Simulation summary

Within LDA on r2SCAN+rVV10 geometries, a free-standing (001) slab of monoclinic (P21/c) Hf0.5Zr0.5O2 with 6 cation layers (Hf and Zr in alternate planes, 2×1 cell, bare, doped with 1 N for O and 1 F for O per 53 Å² cell, dopants in the second cation layer at the face with the lower vacuum level before doping) (remark: the same calculation in r2SCAN+rVV10 missed its lab check) is found to have a segregation energy relative to the middle of the film (negative if favorable) of 0.019 eV per N. a free-standing (001) slab of monoclinic (P21/c) ZrO2 with 6 cation layers (2×1 cell, bare, doped with 1 N for O and 1 F for O per 54 Å² cell, dopants in the second cation layer) was studied in r2SCAN on r2SCAN+rVV10 geometries (remark: the same calculation in r2SCAN+rVV10 missed its lab check), where its segregation energy relative to the middle of the film (negative if favorable) equals -0.059 eV per N.